{"compound": "CH3OH adsorbed on Mo(110) precovered with 2.3 (Cp) per nm²", "system": "1.75 nm² cell", "method": "optB88-vdW//rev-vdW-DF2", "remark": "the same calculation in rev-vdW-DF2 missed its lab check on clean surfaces; the clean surface's cell may differ in width", "adsorption energy penalty vs. the clean surface (positive = weaker binding) [eV]": 0.06}